Calculated properties

Al1 Ca2 Zn3 in P63/mmc, Mg-on-Zn substitution, 1/18 substitution | HSE06 | density of states N(E) averaged over approximately E_F ± 0.4 eV 0.335 states/eV per atom
ordered Sr0.75Ca0.25O in Pm-3m | HSE12 | harmonic mean of the directional hole effective masses 0.871 mₑ
Mo1 O2 Sc1 in R-3m, (11-20) slab, slab thickness = 4.5 Å | r2SCAN (remark: doubtful: a missing or small moment may come from starting with too little spin, or none) | density of states N(E) averaged over approximately E_F ± 0.2 eV 0.443 states/eV per atom
Ca2ZnCdAsP in Pm | HSE06 | average distance between P and its 7 nearest neighbours 2.818 Å | average distance between As and its 7 nearest neighbours 2.856 Å
ordered InP0.8Sb0.2, (010) thin film, approx. thickness: 11 Å, orientation: {110} (parent cubic basis) | HSEsol | CBM depth below vacuum 4.08 eV
Au1 Br1 Ca2 O2 in R-3m, (11-20) slab, slab thickness = 9.4 Å | WC (remark: doubtful: it includes the strain energy of another functional's geometry) | surface energy 0.82 J/m^2
YFePdSi2 in I-4m2, (100) surface, 11.8 Å film | r2SCAN (remark: doubtful: it includes the strain energy of another functional's geometry) | surface energy 1.78 J/m^2
ordered In0.25Ga0.25Al0.5P in P-4m2, neutral missing Al atom (site 2 of 3), 32-atom simulation cell, with respect to the elemental phases | SevenNet-l3i5 (machine-learned potential) | energy of formation 3.21 eV
Zn16CS15 in P3m1 | mBEEF (remark: doubtful: the moment doesn't fit the electron count, so bands are partly filled on this k-mesh) | theoretical maximum gap around the Fermi energy 2.280 eV | theoretical ε(lowest unoccupied) − ε(highest occupied) 0.000 eV
Ca1 La1 Zn1 in I4mm, (110) slab, slab thickness = 7.6 Å | PBEsol | surface energy 0.77 J/m^2
ordered PdIn0.5Al0.5 in P4/mmm | HISS | theoretical band gap 0.00 eV
Au1 Ca1 N1 Sr1 in P21/m, Pb-on-Ca substitution, 1/8 substitution | r²SCAN+rVV10 (remark: doubtful) | energy of substitution 1.69 eV
As2 Ga5 N2 P1 in Cm, neutral missing N atom (site 1 of 2), 30-atom simulation cell, with respect to the elemental phases | MACE-MPA-0+D3(BJ) (machine-learned potential) | energy of formation 1.13 eV
O1-NiO2 in P-3m1, Ti-on-Ni substitution, 1/9 substitution | r²SCAN+D3(BJ) | energy of substitution -6.14 eV
Ag2 Cd1 Se2 Si1 Te2 in C2 | r2SCAN | a-axis lattice constant 13.65 Å | b 6.085 Å | unit-cell parameter c 6.044 Å
Sc3In3Ga2N8 in C2/m, neutral In vacancy (site 2 of 2), 48-atom cell | PBEsol (remark: doubtful: the moment doesn't fit the electron count, so bands are partly filled on this k-mesh) | net spin magnetisation per cell 1.112 μ_B | largest local spin magnetic moment μ_spin 0.116 μ_B